Simulation summary

osmium germanide Os2Ge3 (#116)
functional: r²SCAN
density: 12.82 g/cm³
energy above competing phases: 11 meV/atom
cohesive energy: 5.62 eV/atom
observed: Os2Ge3 (orthorhombic Ru2Ge3 type, Pbcn): density 12.82 g/cm³ (X-ray density)

PbZn11Ti24O60 (Imm2)
functional: r²SCAN0
band gap by r2SCAN0: 4.75 eV

Sc-Cu-Ga compound Sc3CuGa2 (#63)
functional: r²SCAN
formation energy: -0.51 eV per atom

Sc-Pt-Cu compound Sc4Pt3Cu (#6)
functional: r²SCAN
net magnetic moment: 0.00 μB per atom

W-Pd compound WPd7 (#225)
functional: r²SCAN
bulk modulus: 216 GPa

MgTiTeO6 (P42nm)
functional: r²SCAN+U
shear modulus: 103 GPa
Young's modulus: 261 GPa

Ge3TeS2 (#12)
functional: r²SCAN+rVV10
net magnetic moment: 0.00 μB per atom

ordered Hf0.5Zr0.5O2 (#18)
functional: HSE
formation energy: -3.59 eV per atom

Ru-Ir compound Ru4Ir3 (#166)
functional: r²SCAN
net magnetic moment: 0.00 μB per atom

magnesium tungsten oxide Mg3WO6 (#14)
functional: HSE
calculated least direct gap: 4.78 eV
calculated band gap with spin-orbit coupling: 4.69 eV
density: 5.75 g/cm³
energy above competing phases: 64 meV/atom

BiSb7Te12 (#12), (001) surface plane
functional: r²SCAN+rVV10
ionization potential: 5.19 eV

rubidium silver bismuth chloride Rb2AgBiCl6 (#225)
functional: r²SCAN
density-of-states mass of the electrons: 1.00 mₑ
density-of-states mass of the holes: 1.15 mₑ
mean hole mass in r2SCAN: 0.45 mₑ
electrons' least distance to the next band, among the states near their edge: 1.73 eV
electron mass in the lightest direction: 0.40 mₑ
electron mass in the heaviest direction: 0.40 mₑ

Sm-Zn-Al compound SmZn2Al2 (#139), (112) surface plane
functional: RPBE
adsorption energy of CO by RPBE: -0.55 eV

rubidium lithium lead fluoride RbLiPbF6 (#163), element: F, hole: whole
functional: r²SCAN, with a whole hole
first inflection of the F K edge with a whole hole: 683.5 eV
first peak of the F K edge with a whole hole: 683.9 eV
cross-section at the first peak of the F K edge with a whole hole: 0.356 Mb
tallest peak of the F K edge with a whole hole: 694.2 eV

Ba2InO3Br (#129)
functional: r²SCAN
elongation of the equilibrium shape: 1
flatness of the equilibrium shape: 7.01
share of the equilibrium shape on its main form of face: 79 %
mean surface energy of the equilibrium shape: 0.21 J/m²
formation energy of a 5 nm particle: -2.431 eV per atom
sphericity of the equilibrium shape: 0.52

Bi5AlGeO12 (#5)
functional: r²SCAN
calculated least direct gap: 1.45 eV

strontium magnesium selenide Sr3MgSe4 (#123)
functional: r²SCAN+rVV10
formation energy: -2.07 eV per atom

Na2Sn(OH)6 (#148), scheme: MBD-FI, parts: layers
functional: HSE06+MBD-FI (on r²SCAN+rVV10's structures)
remark: unreliable with an alkali metal
exfoliation energy in HSE06+MBD-FI: 36.9 meV/Å²

hafnium telluride Hf2Te3 (#148)
functional: r²SCAN+rVV10
remark: with most of the surface rearranged
elongation of the equilibrium shape: 1.05
flatness of the equilibrium shape: 1
share of the equilibrium shape on its main form of face: 34 %
mean surface energy of the equilibrium shape: 0.741 J/m²
formation energy of a 5 nm particle: -0.744 eV per atom
sphericity of the equilibrium shape: 0.93

LuBi3O6 (R-3)
functional: HSE
calculated band gap: 3.45 eV

beta-GaS (P63/mmc)
functional: r²SCAN+rVV10
net magnetic moment: 0.00 μB per atom

InGe2Te3 (#71), neutral V_Te center
functional: r²SCAN+rVV10
change of the net moment by a vacancy: 0.00 μB

ScTiP (Pnma)
functional: r²SCAN+rVV10
bulk modulus: 129 GPa

magnesium hafnium nitride MgHfN2 (#166)
functional: G0W0@r²SCAN (with r²SCAN's spin-orbit coupling added)
calculated least direct gap by G0W0 with spin-orbit coupling: 3.52 eV
calculated excess of the least direct gap over the band gap by G0W0 with spin-orbit coupling: 1.19 eV

Ag16Cu8PtP7Se32 (P1)
functional: r²SCAN
net magnetic moment: 0.00 μB per atom

Ag2MgSnS4 (Pc)
functional: r²SCAN+rVV10
density: 4.28 g/cm³
energy above competing phases: 27 meV/atom
cohesive energy: 3.64 eV/atom

LaSn5 (Pmma)
functional: r²SCAN+rVV10
shear modulus: 21 GPa
Young's modulus: 57 GPa

Ti-Cu compound TiCu3 (#59), (011) surface plane
functional: r²SCAN
surface energy: 2.01 J/m²

Y6As5Te (C2/m), (131) surface
functional: r²SCAN+rVV10
work function: 3.47 eV

zinc titanium niobium oxide ZnTiNb2O8 (#3), (010) surface plane
functional: r²SCAN
surface energy: 1.12 J/m²

CaGeO3 (#63), put: Y, on: Ca, density: saturated, kelvin: 300, level: hse06-edges
functional: py-sc-fermi, on r²SCAN's energies with HSE06's band edges
log10 of the dissolved donor atoms per cm³: 19.2

PdSi7O16 (C2)
functional: r²SCAN
remark: the magnetic order is undecided
largest atomic moment: 0.70 μB
magnetisation: 0.06 T
lead of parallel spins over the best other order: 0.0 meV per magnetic atom